Calculated properties

Task: estimate the DFT-PBEsol result for Hf3BN2 in Immm ((001) plane strained biaxially by -0.75%) (remark: without LO-TO splitting).
Answer: highest-frequency Γ mode without LO–TO splitting 674 cm⁻¹

Task: estimate the PET-OMat-S (machine-learned potential) result for fluorite-type CoSi2 in Fm-3m (+2.25% shear strain between [110] and [001]) (remark: without LO-TO splitting).
Answer: highest-frequency Γ mode without LO–TO splitting 346 cm⁻¹

Task: estimate the DFT-r2SCAN result for Cd2SiS4 in I-42m (remark: without LO-TO splitting).
Answer: highest-frequency Γ mode without LO–TO splitting 529 cm⁻¹

Q: What does DFT-PBEsol give for Y3SbBi2 in P-3m1 (remark: without LO-TO splitting)?
A: The highest-frequency Γ mode without LO–TO splitting is 174 cm⁻¹.

Task: estimate the DFT-PBEsol result for Ti2AuH2 in I4/mmm (remark: without LO-TO splitting).
Answer: highest-frequency Γ mode without LO–TO splitting 1304 cm⁻¹

Task: estimate the DFT-PBEsol result for CsLiTe in P-6m2 (remark: without LO-TO splitting).
Answer: highest-frequency Γ mode without LO–TO splitting 320 cm⁻¹

Q: What does DFT-PBEsol give for Al2BP3 in P3m1 (+1% axial strain in the [0001] direction) (remark: without LO-TO splitting)?
A: The highest-frequency Γ mode without LO–TO splitting is 694 cm⁻¹.

Q: What does PET-OMat-S (machine-learned potential) give for Ti2InB6 in R-3m (remark: without LO-TO splitting)?
A: The highest-frequency Γ mode without LO–TO splitting is 899 cm⁻¹.

Q: What does DFT-HSE06 give for CaLaPtCu in P3m1 (remark: without LO-TO splitting)?
A: The highest-frequency Γ mode without LO–TO splitting is 191 cm⁻¹.

Task: estimate the DFT (LDA) result for Sc2SnAs in R-3m (remark: without LO-TO splitting).
Answer: highest-frequency Γ mode without LO–TO splitting 285 cm⁻¹

Task: estimate the rVV10 result for Ge3Ga3Sb3SeS2 in P31m (-2% uniaxial strain along [11-20]) (remark: without LO-TO splitting).
Answer: highest-frequency Γ mode without LO–TO splitting 272 cm⁻¹

Q: What does DFT-HSE06 give for RbCu2VS4 in Ama2 (remark: without LO-TO splitting)?
A: The highest-frequency Γ mode without LO–TO splitting is 495 cm⁻¹.